## Si nitride Si-N bond cleavage by OH⁻ (Si(NH2)2(OH)-NHSiH3 cluster, aqueous phase), 1 further explicit water, etchant at 1 mol/L, associative path
ωB97M-V/C-PCM//B3LYP-D4 results
remark: this method missed its lab check; with so few waters the separated reactants lie too high, so the etchant seems too reactive; ωB97M-V's Si-N barriers are far below those from measured etch rates
Gibbs energy barrier at 25 °C (largest rise from the reactants or any minimum reached first): 50.6 kJ/mol
log10 of the Eyring rate per bond in s⁻¹ (25 °C, 1 mol/L of etchant): 3.9

## the aqueous cleavage of the Si-N bond of Si(NH2)3-NH2 (a cluster model of silicon nitride) by HF with H3O⁺, 3 further explicit waters, etchant at 1 mol/L, its parts already together, an alternative to the lowest path found, associative path
LC-ωPBE-D3(BJ)/SMD//B3LYP-D4 results
remark: this method missed its lab check; ωB97M-V's Si-N barriers are far below those from measured etch rates
Gibbs energy barrier at 25 °C (largest rise from the reactants or any minimum reached first): 34.6 kJ/mol

## H2PO4⁻-mediated Ta–O bond scission in the Ta2O5 model cluster TaO(OH)2-OTaO(OH)2 in water, 3 addl. explicit H2O, 1 M etchant, alt. path (not lowest found), ligand association at the metal first
ωB97M-V/SMD//B3LYP-D4 results
remark: this method missed its lab check; rough, as a constrained structure stands in for a saddle; the metal has fewer neighbors than in many solids, so may react far more easily than its film; the metal may hold too few waters; ωB97M-V's barriers on metals are below measured ones; forms with a further bridge, which can be much lower, were left out
Gibbs energy barrier at 25 °C (largest rise from the reactants or any minimum reached first): 76.6 kJ/mol

## the aqueous cleavage of the Ga-O bond of Ga(OH)2(H2O)-OGa(OH)2(H2O) (a cluster model of Ga2O3) by HF2⁻ with NH4⁺, 3 further explicit waters, etchant at 1 mol/L, its parts already together, a path on which the metal first binds the new group
ωB97M-V/C-PCM//B3LYP-D4 results
remark: this method missed its lab check; the metal has fewer neighbors than in many solids, so may react far more easily than its film; the metal may hold too few waters; ωB97M-V's barriers on metals are below measured ones; forms with a further bridge, which can be much lower, were left out
Gibbs energy barrier at 25 °C (largest rise from the reactants or any minimum reached first): 28.1 kJ/mol
log10 of the Eyring rate per bond in s⁻¹ (25 °C, 1 mol/L of preassociated etchant): 7.9

## aqueous Zr(OH)2F-OZr(OH)3 + HF + H3O⁺ reaction (Zr–O cleavage, ZrO2 cluster model), 3 additional explicit water molecules, 1 M pre-associated etchant, alternative to the lowest pathway found, incoming group binds to the metal first
ωB97M-V/C-PCM//B3LYP-D4 results
remark: this method missed its lab check; the metal has fewer neighbors than in many solids, so may react far more easily than its film; the metal may hold too few waters; ωB97M-V's barriers on metals are below measured ones; forms with a further bridge, which can be much lower, were left out
Gibbs energy barrier at 25 °C (largest rise from the reactants or any minimum reached first): 73.8 kJ/mol

## Si nitride Si-N scission by HF (Si(NHSiH3)(NH2)2-NH2 cluster, aqueous phase), microsolvated by 3 extra waters, 1 mol/L etchant, associative route
ωB97M-V/SMD//B3LYP-D4 results
remark: this method missed its lab check; ωB97M-V's Si-N barriers are far below those from measured etch rates
Gibbs energy barrier at 25 °C (largest rise from the reactants or any minimum reached first): 14.2 kJ/mol
log10 of the Eyring rate per bond in s⁻¹ (25 °C, 1 mol/L of etchant): 10.3

## F⁻-induced Si–N bond scission in Si(OH)3-NHSiH3 (a cluster representing silicon nitride) in water, no further explicit waters, etchant at 1 mol/L, an alternative to the lowest path found, associative path
ωB97M-V/C-PCM//B3LYP-D4 results
remark: this method missed its lab check; with so few waters the separated reactants lie too high, so the etchant seems too reactive; ωB97M-V's Si-N barriers are far below those from measured etch rates
Gibbs energy barrier at 25 °C (largest rise from the reactants or any minimum reached first): 115.4 kJ/mol

## Si–O bond-breaking reaction between HF and Si(OH)3-OH with participation of H3O⁺ under aqueous conditions, associative mechanism, 3 additional explicit waters, preformed etchant complex at 1 mol/L
PBE0-D3(BJ)/SMD//B3LYP-D4 results
remark: this method missed its lab check
Gibbs energy barrier at 25 °C (largest rise from the reactants or any minimum reached first): 61.9 kJ/mol
log10 of the Eyring rate per bond in s⁻¹ (25 °C, 1 mol/L of preassociated etchant): 1.9

## wet-etch reaction in which aqueous H2F3⁻ breaks the Ge-Ge bond of germanium modeled as a Ge(GeH3)(OH)2-GeH3 cluster, microsolvated by 3 extra waters, 1 mol/L etchant, associative route
ωB97M-V/C-PCM//B3LYP-D4 results
remark: this method missed its lab check; ωB97M-V's barriers for Ge and SiGe are far above those from measured etch rates
Gibbs energy barrier at 25 °C (largest rise from the reactants or any minimum reached first): 117.7 kJ/mol
log10 of the Eyring rate per bond in s⁻¹ (25 °C, 1 mol/L of etchant): -7.8

## oxidative reaction between the ClO⁻ ion and the Si–H bond of SiH(SiH3)2–H (a molecular model of silicon) in aqueous medium, 3 additional explicit water molecules, 1 M etchant, single-step oxidation, alternative to the lowest pathway found
ωB97M-V/SMD//B3LYP-D4 results
remark: this method missed its lab check
Gibbs energy barrier at 25 °C (largest rise from the reactants or any minimum reached first): 100.2 kJ/mol

## the aqueous cleavage of the Si-O bond of Si(OSiH3)(OH)F-OSiH3 (a cluster model of SiO2) by H3PO4, 3 further explicit waters, etchant at 1 mol/L, associative path
PBE0-D3(BJ)/SMD//B3LYP-D4 results
remark: this method missed its lab check
Gibbs energy barrier at 25 °C (largest rise from the reactants or any minimum reached first): 54.5 kJ/mol
log10 of the Eyring rate per bond in s⁻¹ (25 °C, 1 mol/L of etchant): 3.2

## cleavage of the B–O bond in the borosilicate glass model cluster B(OH)2-OSi(OH)3 by aqueous H3PO4, extra explicit waters: 3, etchant: 1 M, mechanism: associative, path: alternative to the lowest found
DLPNO-CCSD(T)/CBS//B3LYP-D4 plus ωB97M-V/SMD solvation results
remark: this method missed its lab check
Gibbs energy barrier at 25 °C (largest rise from the reactants or any minimum reached first): 62.5 kJ/mol

## aqueous cleavage of the Si-N bond of Si(OPO(OH)2)(OH)2-NHSiH3 (a cluster model of nitride in phosphoric acid) by F⁻, microsolvated by 3 extra waters, 1 mol/L etchant, associative route
ωB97M-V/C-PCM//B3LYP-D4 results
remark: this method missed its lab check; ωB97M-V's Si-N barriers are far below those from measured etch rates
Gibbs energy barrier at 25 °C (largest rise from the reactants or any minimum reached first): 51.2 kJ/mol
log10 of the Eyring rate per bond in s⁻¹ (25 °C, 1 mol/L of etchant): 3.8

## aqueous cleavage of the Si-N bond of SiF2-NH in the ring SiF2NH(SiH2NH)2 (a cluster model of silicon nitride) by water, +3 explicit H2O, pure H2O, associative
PBE0-D3(BJ)/SMD//B3LYP-D4 results
remark: this method missed its lab check; ωB97M-V's Si-N barriers are far below those from measured etch rates
Gibbs energy barrier at 25 °C (largest rise from the reactants or any minimum reached first): 57.2 kJ/mol
log10 of the Eyring rate per bond in s⁻¹ (25 °C, in pure water): 2.8

## Si–C bond cleavage in the SiC or SiCO cluster model Si(CH2SiH3)2(OH)-CH2SiH3 by F⁻ in aqueous solution, microsolvated by 3 extra waters, 1 mol/L etchant, associative route
ωB97M-V/SMD//B3LYP-D4 results
remark: this method missed its lab check
Gibbs energy barrier at 25 °C (largest rise from the reactants or any minimum reached first): 145.2 kJ/mol
log10 of the Eyring rate per bond in s⁻¹ (25 °C, 1 mol/L of etchant): -12.6
log10 of the second-order Eyring rate constant per bond in L mol⁻¹ s⁻¹ (25 °C, dilute limit): -12.6

## aqueous Ge(SiH3)(OH)2-SiH3 + HF + H3O⁺ reaction (Ge–Si cleavage, SiGe cluster model), 1 M pre-complexed etchant, +3 explicit H2O, associative route, alternative to the lowest route found
PBE0-D3(BJ)/SMD//B3LYP-D4 results
remark: this method missed its lab check; ωB97M-V's barriers for Ge and SiGe are far above those from measured etch rates
Gibbs energy barrier at 25 °C (largest rise from the reactants or any minimum reached first): 161.1 kJ/mol

## HF-induced Si–H bond breaking in the SiGe model cluster Si(GeH3)2F–H in water, microsolvated by 3 extra waters, 1 mol/L etchant, associative route
r²SCAN-D4/SMD//B3LYP-D4 results
remark: this method missed its lab check
Gibbs energy barrier at 25 °C (largest rise from the reactants or any minimum reached first): 46.0 kJ/mol
log10 of the Eyring rate per bond in s⁻¹ (25 °C, 1 mol/L of etchant): 4.7

## the aqueous cleavage of the Ge-N bond of Ge(OH)3-NHGe(OH)3 (a cluster model of the oxidised surface of a nitride of Ge) by H2O2 (keeping its O-O bond), 3 further explicit waters, etchant at 1 mol/L, an alternative to the lowest path found, associative path
LC-ωPBE-D3(BJ)/SMD//B3LYP-D4 results
remark: this method missed its lab check
Gibbs energy barrier at 25 °C (largest rise from the reactants or any minimum reached first): 64.0 kJ/mol

## HF2⁻-mediated Si–N bond scission in the SiCN model cluster Si(NH2)3-NHSi(CH3)3 in water, microsolvated by 3 extra waters, 1 mol/L etchant, associative route
r²SCAN-D4/SMD//B3LYP-D4 results
remark: this method missed its lab check; probably overstates the barrier, as another protonated group would leave first; ωB97M-V's Si-N barriers are far below those from measured etch rates
Gibbs energy barrier at 25 °C (largest rise from the reactants or any minimum reached first): 40.2 kJ/mol
log10 of the Eyring rate per bond in s⁻¹ (25 °C, 1 mol/L of etchant): 5.8

## Y–O bond cleavage in Y(OH)2(H2O)-OY(OH)2(H2O) (a cluster model of Y2O3) by F⁻ in aqueous solution, microsolvated by 3 extra waters, 1 mol/L etchant, metal binds the entering ligand first
LC-ωPBE-D3(BJ)/SMD//B3LYP-D4 results
remark: this method missed its lab check; the metal has fewer neighbors than in many solids, so may react far more easily than its film; the metal may hold too few waters; ωB97M-V's barriers on metals are below measured ones; forms with a further bridge, which can be much lower, were left out
Gibbs energy barrier at 25 °C (largest rise from the reactants or any minimum reached first): 66.8 kJ/mol
log10 of the Eyring rate per bond in s⁻¹ (25 °C, 1 mol/L of etchant): 1.1

## Si-O bond breaking by H3PO4(aq) in SiO2 modeled as a Si(OSiH3)(OH)2-OH cluster, microsolvated by 3 extra waters, 1 mol/L etchant, associative route
r²SCAN-D4/SMD//B3LYP-D4 results
remark: this method missed its lab check
Gibbs energy barrier at 25 °C (largest rise from the reactants or any minimum reached first): 52.0 kJ/mol
log10 of the Eyring rate per bond in s⁻¹ (25 °C, 1 mol/L of etchant): 3.7

## reaction Si(OH)F2-SiH3 + HF2⁻ (Si-Si cleavage, aqueous, Si cluster model), microsolvated by 3 extra waters, 1 mol/L etchant, associative route
ωB97M-V/C-PCM//B3LYP-D4 results
remark: this method missed its lab check
Gibbs energy barrier at 25 °C (largest rise from the reactants or any minimum reached first): 60.2 kJ/mol
log10 of the Eyring rate per bond in s⁻¹ (25 °C, 1 mol/L of etchant): 2.2

## the aqueous cleavage of the Si-O bond of Si(OH)3-OSiH3 (a cluster model of SiO2) by NH2OH (by its O), 3 further explicit waters, etchant at 1 mol/L, associative path
ωB97M-V/C-PCM//B3LYP-D4 results
remark: this method missed its lab check
Gibbs energy barrier at 25 °C (largest rise from the reactants or any minimum reached first): 88.2 kJ/mol
log10 of the Eyring rate per bond in s⁻¹ (25 °C, 1 mol/L of etchant): -2.7

## wet chemical oxidation of the In-As bond in InAs (cluster model InCl2(H2O)-AsH2) by aqueous H2O2, 3 additional explicit water molecules, 1 M etchant, stepwise oxidation
ωB97M-V/C-PCM//B3LYP-D4 results
remark: this method missed its lab check; B3LYP-D4 and ωB97M-V disagree, so the saddle may be misplaced; probably too high, as this functional overestimates saddles with a long O-O bond; the metal has fewer neighbors than in many solids, so may react far more easily than its film; the metal may hold too few waters; ωB97M-V's barriers on metals are below measured ones
Gibbs energy barrier at 25 °C (largest rise from the reactants or any minimum reached first): 114.6 kJ/mol
log10 of the Eyring rate per bond in s⁻¹ (25 °C, 1 mol/L of etchant): -7.3